| crystal | case | functional | remark | energy change per molecule added on taking the packing density from 3.46 to 4.33 per nm² (negative if energy is released) [eV] |
|---|---|---|---|---|
| bare NiAl(110) | ordered monolayer of the phosphonic acid C11H25O3P (R-PO(OH)2 → RPO3H* + ½ H2, R = undecyl) | rev-vdW-DF2 | not checked against measurements; a small difference, which magnifies errors | -3.7 |